Computed values

AgNpBr<sub>4</sub> (P2/m, monoclinic) by r2SCAN+rVV10 => intralayer electron effective mass 9.4 m_e, electron effective mass for density of states calculations 7.5 m_e, electron effective density of states (Nc) at 300 K 5.1e+20 cm^-3, gap to the next-higher conduction band in the same spin channel 0.01 eV, separation between the spin-up and spin-down conduction band minima 0.80 eV, effective mass of holes 2.1 m_e
KAuH<sub>2</sub>Cl<sub>8</sub> (P-1, triclinic) by r2SCAN+rVV10 => intralayer electron effective mass 10 m_e, electron effective mass for density of states calculations 11 m_e, electron effective density of states (Nc) at 300 K 8.8e+20 cm^-3, energy offset of the second conduction band from the first 1.12 eV, effective mass of holes 5.2 m_e, in-plane effective mass of holes 4.4 m_e
GdTeAt (Pmmn, orthorhombic) by r2SCAN+rVV10 => intralayer electron effective mass 1.3 m_e, electron effective mass for density of states calculations 2.4 m_e, electron effective density of states (Nc) at 300 K 9.4e+19 cm^-3, gap to the next-higher conduction band in the same spin channel 0.00 eV, effective mass of holes 0.65 m_e, in-plane effective mass of holes 0.47 m_e
Pb<sub>2</sub>CdO<sub>2</sub>ICl (Cm, monoclinic) by r2SCAN+rVV10 => intralayer electron effective mass 0.38 m_e, electron effective mass for density of states calculations 0.72 m_e, electron effective density of states (Nc) at 300 K 1.5e+19 cm^-3, energy offset of the second conduction band from the first 0.71 eV, effective mass of holes 1.3 m_e, in-plane effective mass of holes 1.1 m_e